Simulation summary

At the hybrid DFT (HSE06) level, the (11-20) surface plane of Zn3S2Te in P3m1 (d_slab = 5.9 Å) shows an average nearest-neighbor distance of 2.346 Å, a z_max − z_min of the slab's atomic positions of 4.801 Å and a shortest nearest-neighbor distance of 2.267 Å.

According to DFT (r2SCAN), the (110) surface of Mn2FeSn in F-43m (6.3 Å film) has an average nearest-neighbor distance of 2.621 Å, a z_max − z_min of the slab's atomic positions of 4.968 Å and a shortest nearest-neighbor distance of 2.492 Å.

According to DFT (r2SCAN), the (101) surface plane of VNi in P4/nmm (d_slab = 10.3 Å) has an average nearest-neighbor distance of 2.413 Å, a z_max − z_min of the slab's atomic positions of 9.553 Å and a shortest nearest-neighbor distance of 2.380 Å.

At the DFT (r2SCAN) level, the (001) surface plane of Al in P4_132 (d_slab = 5.2 Å) shows an average nearest-neighbor distance of 2.678 Å, a z_max − z_min of the slab's atomic positions of 4.582 Å and a shortest nearest-neighbor distance of 2.641 Å.